Calculated properties

Compound & Symmetry & Theory & Result \\
\hline
Sc6PtGa5 & Cmmm & r2SCAN meta-GGA & average volume per atom 19 A^3/atom \\
BiTi8O7 & Cmmm & r2SCAN meta-GGA & modulus of elasticity in shear 90.5 GPa; elastic modulus (E) 230 GPa; Poisson's coefficient ν 0.27; D$_{calc}$ 5.89 g/cm3; B 165 GPa; A$_U$ 0.22 \\
CoMn$_2$O$_4$Si & Cm & r²SCAN+U & minimum Si–O interatomic distance 1.63 angstrom; minimum Mn–O interatomic distance 2.10 angstrom; minimum Co–O interatomic distance 2.14 angstrom \\
Sr3CaTa2O9 & P21/c & r²SCAN with spin–orbit coupling & r²SCAN bandgap including SOC 4.22 eV \\